DFT results

Task: estimate the HSEsol result for rhombohedral LiErSe2 [#166] (under biaxial strain of -1.2% in the (0001) plane).
Answer: largest atomic spin magnetic moment 3.003 Bohr magnetons

Task: estimate the r2SCAN+D3(BJ) result for NaLiC2 [Imm2] (+3% biaxial strain in the (010) plane).
Answer: average electron effective mass 0.74 m_0

Q: What does LDA give for GeSb2S4 [I-4m2]?
A: The ΔHf is -0.29 eV/atom.

Q: What does PBE give for Sr2PbTi3O9 [P4/mmm] (-1% biaxial strain in the (001) plane) (remark: doubtful)?
A: The hole conductivity effective mass (directional harmonic mean) is 1.444 m_0.

Q: What does WC give for orthorhombic TiTaC2 [#59] (+1.6% [100] uniaxial strain)?
A: The D(E) averaged from about 0.2 eV below to about 0.2 eV above EF is 0.305 states/eV per atom.

Task: estimate the LDA result for tetragonal Cu2AlGaS4 [#82] (under biaxial strain of -3% in the (001) plane, other dimensions fixed).
Answer: average electron effective mass 0.18 m_0

Q: What does PET-MAD-S 1.6 (machine-learned potential) give for trigonal In2Ga3AlSb6 [#156] (under biaxial strain of +0.5% in the (0001) plane)?
A: The cell volume per atom is 31.2 Å³/atom.

Task: estimate the RPBE result for rhombohedral Mg5S2Se2Te [#160].
Answer: hole conductivity effective mass (directional harmonic mean) 0.511 m_0